Computed values

Calculations on an In atom (bonded to 6 O at 2.09 to 2.32 Å) in amorphous In-Ga oxide (In:Ga = 1:2) (defect-free, quenched sample 7) with HSE06 on r2SCAN geometries (remark: such values missed their lab check, which had only other elements; a learned potential made the glass) yield a ¹¹⁵In quadrupolar coupling constant C_Q of 270 MHz.

Calculations on a vacancy–nitrogen defect pair (V<sub>O</sub>–N<sub>O</sub>) in corundum (alumina) (net spin 1 μB at charge 0 and 0 μB at charge -1) with r²SCAN (remark: such values missed their lab check) yield an emission FWHM at 0 K for electron capture in charge state 0 of 0.73 eV and a spectral width of the emission at T = 0 K (h⁺ capture, initial q = -1) of 0.75 eV.

Calculations on vacancy-mediated manganese diffusion in platinum dialuminide (Fm-3m) (on Al's site, paired with a vacancy of Al) with r²SCAN (remark: this method missed its lab check) yield a diffusion activation energy at constant vacancy concentration of 1.03 eV.

With DD-r2SCAN + one-dimensional multiphonon theory with HSE06 coupling, we obtain for Zn on Ga's site next to a vacancy of N in wurtzite GaN (P63mc) (net spin 0 μB at charge +2 and 1 μB at charge +1) (remark: one charge is never the lowest (negative U); from an extrapolated curve; other routes probably dominate; such values missed their lab check badly, and real capture can be far faster) a σ<sub>n</sub> (direct multiphonon, 300 K, q = +2) of 2.8e-19 cm².